Computed values

- Rh [Fm-3m, #225], substrate-free layer, 1.1 nm thick, parallel to the (111) plane, 5 atomic layers thick, top surface covered by an ordered fluorine overlayer at 8 atoms nm⁻²: RPBE on rescaled r²SCAN geometries (remark: not checked against measurements) energy of adsorption per fluorine atom from 1/2 F2, negative when bound, neglecting zero-point vibrations -2.16 eV
- Cu [Fm-3m, #225], substrate-free layer, 0.72 nm thick, parallel to the (100) plane, 4 atomic layers thick, top surface covered by an ordered fluorine overlayer at 7.8 atoms nm⁻²: r2SCAN meta-GGA (remark: not checked against measurements) energy of adsorption per fluorine atom from 1/2 F2, negative when bound, neglecting zero-point vibrations -3.25 eV
- MoP [P-6m2, #187], substrate-free layer, 1.11 nm thick, parallel to the (0001) plane, 7-atomic-layer slab, Mo termination on both surfaces, ordered F overlayer adsorbed on the upper one at a coverage of 5.5 atoms/nm²: r2SCAN meta-GGA (remark: not checked against measurements; magnetic here, unlike the bulk, perhaps spuriously) energy of adsorption per fluorine atom from 1/2 F2, negative when bound, neglecting zero-point vibrations -4.29 eV
- Mo [Im-3m], free-standing 0.73 nm thick (111) film, 8 atomic layers, with 5.8 F atoms/nm² adsorbed in an ordered layer on the top face: RPBE on rescaled r²SCAN geometries (remark: not checked against measurements) energy of adsorption per fluorine atom from 1/2 F2, negative when bound, neglecting zero-point vibrations -4.04 eV
- NbAs [I41md, #109], substrate-free layer, 1.18 nm thick, parallel to the (001) plane, asymmetric slab of 8 atomic layers, ordered F adlayer (8.3 atoms/nm²) on the Nb-terminated top surface: RPBE on rescaled r²SCAN geometries (remark: not checked against measurements) energy of adsorption per fluorine atom from 1/2 F2, negative when bound, neglecting zero-point vibrations -4.22 eV
- MoSi2 [I4/mmm], free-standing 1.13 nm thick (110) film, 5 atomic layers, with 5.6 F atoms/nm² adsorbed in an ordered layer on the top face: PBEsol on rescaled r²SCAN geometries (remark: not checked against measurements) energy of adsorption per fluorine atom from 1/2 F2, negative when bound, neglecting zero-point vibrations -3.60 eV
- TiSi2 [Fddd], free-standing 1.7 nm thick (001) film, with a the shortest axis and c the longest, 8 atomic layers, with 5.1 F atoms/nm² adsorbed in an ordered layer on the top face: r2SCAN meta-GGA (remark: not checked against measurements) energy of adsorption per fluorine atom from 1/2 F2, negative when bound, neglecting zero-point vibrations -4.68 eV
- CuAl2 [I4/mcm, #140], substrate-free layer, 0.57 nm thick, parallel to the (110) plane, 5-atomic-layer slab with two Al-terminated surfaces, each cleaved 1.35 Å above the underlying Al layer, top side carrying an ordered F adlayer of 4.9 × 10¹⁴ atoms/cm²: RPBE on rescaled r²SCAN geometries (remark: not checked against measurements) energy of adsorption per fluorine atom from 1/2 F2, negative when bound, neglecting zero-point vibrations -4.34 eV
- CoSi2 [Fm-3m], free-standing 1.24 nm thick (100) film, 9 atomic layers, both faces Si-terminated, with 7.1 F atoms/nm² adsorbed in an ordered layer on the top face: r2SCAN meta-GGA (remark: not checked against measurements) energy of adsorption per fluorine atom from 1/2 F2, negative when bound, neglecting zero-point vibrations -4.42 eV
- WSi2 [I4/mmm, #139], substrate-free layer, 0.68 nm thick, parallel to the (110) plane, 3 atomic layers thick, top surface covered by an ordered fluorine overlayer at 5.6 atoms nm⁻²: RPBE on rescaled r²SCAN geometries (remark: not checked against measurements) energy of adsorption per fluorine atom from 1/2 F2, negative when bound, neglecting zero-point vibrations -3.43 eV
- Ir [Fm-3m, #225], substrate-free layer, 1.09 nm thick, parallel to the (110) plane, 8 atomic layers thick, top surface covered by an ordered fluorine overlayer at 9.5 atoms nm⁻²: PBEsol on rescaled r²SCAN geometries (remark: not checked against measurements) energy of adsorption per fluorine atom from 1/2 F2, negative when bound, neglecting zero-point vibrations -2.87 eV
- RhAl [Pm-3m, #221], substrate-free layer, 0.63 nm thick, parallel to the (110) plane, 3 atomic layers thick, top surface covered by an ordered fluorine overlayer at 8 atoms nm⁻²: PBEsol on rescaled r²SCAN geometries (remark: not checked against measurements) energy of adsorption per fluorine atom from 1/2 F2, negative when bound, neglecting zero-point vibrations -3.46 eV
- IrAl [Pm-3m, #221], substrate-free layer, 0.64 nm thick, parallel to the (110) plane, 3 atomic layers thick, top surface covered by an ordered fluorine overlayer at 7.9 atoms nm⁻²: RPBE on rescaled r²SCAN geometries (remark: not checked against measurements) energy of adsorption per fluorine atom from 1/2 F2, negative when bound, neglecting zero-point vibrations -3.14 eV
- NiAl [Pm-3m], free-standing 3.04 nm thick (110) film, 15 atomic layers, with 8.6 F atoms/nm² adsorbed in an ordered layer on the top face: r2SCAN meta-GGA (remark: not checked against measurements) energy of adsorption per fluorine atom from 1/2 F2, negative when bound, neglecting zero-point vibrations -3.86 eV
- NiSi [Pnma], free-standing 1.17 nm thick (010) film, 7 atomic layers, with 3.5 F atoms/nm² adsorbed in an ordered layer on the top face: RPBE on rescaled r²SCAN geometries (remark: not checked against measurements) energy of adsorption per fluorine atom from 1/2 F2, negative when bound, neglecting zero-point vibrations -4.04 eV